crystal, space group, system, functional, remark, result
Bi3SbSe2Te4, Pm, "two-dimensional crystal, 2 layers", HSE06@PBE, doubtful, VBM depth below vacuum 5.0 eV
CuPt-ordered GaAs0.5Sb0.5, -, "(11-20) surface plane, 10.6 Å film", r²SCAN, -, electron affinity (EA) 4.2 eV